Computed values

Formula & Symmetry & System & Functional & Remark & Isotropic hyperfine coupling constant of ¹⁷⁷Hf [MHz] & ¹⁷⁷Hf anisotropic hyperfine parameter b (A∥ = a + 2b) [MHz] \\
\hline
monoclinic HfO$_{2}$ & P2$_{1}$/c, No. 14 & Si–Nb defect pair (Si$_{Hf}$–Nb$_{Hf}$), charge -1, spin 1, about C1 symmetry, nucleus: Hf with 7 O at 2.04 to 2.27 Å, 3.3 Å from the atom with the most spin & HSE & hardly checked against measurements for such a metal; the isotropic part lacks core polarization & 3.89 & -0.16 \\